Simulation summary

crystal, space group, system, theory, remark, result, expt.
MgCd2ZnO4, P3m1, "La substituting for Mg, 1 in 4", DFT-r2SCAN, doubtful: it includes the strain energy of another functional's geometry, ΔE_sub -1.35 eV, -
ordered PdGe0.5Si0.5, Pmc2_1, -, PET-OMat-S (machine-learned potential), without LO-TO splitting, ω_max(Γ) 326 cm⁻¹, -
Au1 Ni1 Sb2, P-3m1, "(11-20)-oriented surface, film 4.2 angstroms in thickness", DFT-PBE, -, surface energy γ 0.52 J m⁻², -
CuAu-I Ga0.5Al0.5As, -, -, DFT-PBE, -, average volume per atom 23.6 Å3/atom, -
rhombohedral BiAlO3, R3c, -, DFT-PBEsol, -, stiffness matrix element C44 68.95 GPa, -
Hg3 Mg3 S1 Se5, P31m, -, MACE-MPA-0 (machine-learned potential), -, enthalpy of formation -0.73 eV atom⁻¹, -
SiO2 (silicon(IV) oxide), P-1, "neutral silicon vacancy defect (site 1 of 2), 36-atom simulation cell, O-rich chemical potentials", LAK, doubtful: it includes the strain energy of another functional's geometry, E_f 7.32 eV, -
alpha-arsenic, -, "(11-20)-oriented surface, film 17.1 angstroms in thickness", vdW-DF2, -, work function φ 4.90 eV, "As (R-3m): work function = 3.75 eV (polycrystal, not well substantiated, photoelectric)"
ordered Cd0.25Zn0.75Se0.5Te0.5, Cmm2, -, PBE+D3(BJ), -, directionally averaged hole effective mass (harmonic mean) 0.183 m0, -
ordered Ta0.5Nb0.5C, P-6m2, "(11-20)-oriented surface, film 7.4 angstroms in thickness", DFT-r2SCAN, -, DOS near EF (about ±0.2 eV) 0.473 states/eV per atom, -
Na2AgIn3S6, C2/m, "(010) surface, 17.0 Å film", DFT-r2SCAN, -, surface energy γ 0.57 J m⁻², -
Li2PNO6, R32, "Zn substituting for Li, 1 in 8", DFT-r2SCAN, -, computed largest eigenvalue gap in the neighborhood of the Fermi level 3.195 eV; computed occupied-unoccupied gap 0.000 eV, -
Mn1 O4 V1, Pmn2_1, -, MACE-MPA-0 (machine-learned potential), -, average volume per atom 11.3 Å3/atom, -
As1 In3 P2, P3m1, "neutral indium vacancy defect (next to 3 As and 1 P), supercell size: 24 atoms, reference: pure elements", MACE-MPA-0+D3(BJ) (machine-learned potential), -, E_f 2.32 eV, -
ZnSe (zinc monoselenide), -, "(110) slab, approx. thickness 8 Å, Te instead of the outermost Se", DFT-r2SCAN, -, ionisation energy 5.25 eV, -
C2 Nb1 Y1, R-3m, "neutral yttrium vacancy defect, 28-atom supercell", DFT-PBE, -, DOS near EF (about ±0.4 eV) 0.341 states/eV per atom, -